Q: What does optB88-vdW//rev-vdW-DF2 give for the adsorbed SiH<sub>3</sub>N(C(CH<sub>3</sub>)(NCH(CH<sub>3</sub>)<sub>2</sub>))(CH(CH<sub>3</sub>)<sub>2</sub>) species on CoSi<sub>2</sub>(111) terminated at its Si layer (remark: the same calculation in rev-vdW-DF2 missed its lab check)?
A: The adsorption energy ΔE<sub>ads</sub> (exothermic negative) is -1.10 eV and the formation energy w.r.t. CH<sub>4</sub>(g) + NH<sub>3</sub>(g) + SiH<sub>4</sub>(g) + H<sub>2</sub>(g) is 5.26 eV.

Q: What does RPBE give for B<sub>2</sub>H<sub>6</sub> on clean NiSi(010) (Pnma setting, b the shortest axis) (molecularly adsorbed at 0.89 per nm²) (remark: not checked against measurements; the thin slab distorts; the surface is metastable, as it has a lower form; at best metastable, as a reacted form is lower in r2SCAN+rVV10; a bond of the surface opens)?
A: The adsorbate binding energy E<sub>b</sub> (more negative = stronger binding) is -0.14 eV.

Task: estimate the HSE06-D3//r2SCAN+rVV10 result for Hf(NEt2)4 adsorbed on α-cristobalite SiO2(101) with 2.4 OSiMe3 and 2.4 OH per nm² (molecularly adsorbed at 0.61 per nm²) (remark: not checked against measurements; one of several forms of this termination).
Answer: adsorbate binding energy E<sub>b</sub> (more negative = stronger binding) -0.92 eV

Q: What does rev-vdW-DF2 give for cyclo-[C(C(CH<sub>3</sub>)<sub>2</sub>)CHCHC(CH<sub>2</sub>)CHCH] on Ru(0001) (remark: this method missed its lab check)?
A: The adsorption energy ΔE<sub>ads</sub> (exothermic negative) is -4.46 eV and the formation energy referenced to gas-phase CH<sub>4</sub> and H<sub>2</sub> is 6.28 eV.

Q: What does rev-vdW-DF2 give for CH<sub>3</sub>I adsorbed on the Mo (110) facet (remark: this method missed its lab check)?
A: The adsorption energy ΔE<sub>ads</sub> (exothermic negative) is -1.29 eV and the formation energy relative to CH<sub>4</sub>(g), HI(g) and H<sub>2</sub>(g) is -0.64 eV.

Q: What does r2SCAN+rVV10 give for SiCl<sub>4</sub> on Si(100)-(2×1) bearing an OH–H pair on every dimer in the same-side (non-alternating) arrangement along the row (molecularly adsorbed at 0.85 per nm²) (remark: not checked against measurements)?
A: The adsorbate binding energy E<sub>b</sub> (more negative = stronger binding) is -0.36 eV.

Q: What does ωB97M-V//r2SCAN+rVV10 give for H<sub>2</sub>O adsorbed on a fluorinated α-Al<sub>2</sub>O<sub>3</sub>(1-102) surface bearing 8.2 terminal F/nm² and 8.2 bridging F/nm² (molecularly adsorbed at 0.82 per nm²) (remark: not checked against measurements; the surface is metastable, as it has a lower form; a bond of the surface opens)?
A: The adsorbate binding energy E<sub>b</sub> (more negative = stronger binding) is -1.90 eV.

Task: estimate the rev-vdW-DF2 result for the adsorbate cyclo[CH<sub>2</sub>CH<sub>2</sub>CH<sub>2</sub>CH<sub>2</sub>CH<sub>2</sub>CH<sub>2</sub>] on a TiN(100) slab with N and Ti both in the terminating layer (remark: this method missed its lab check).
Answer: adsorption energy ΔE<sub>ads</sub> (exothermic negative) -0.47 eV and formation energy referenced to gas-phase CH<sub>4</sub> and H<sub>2</sub> 3.34 eV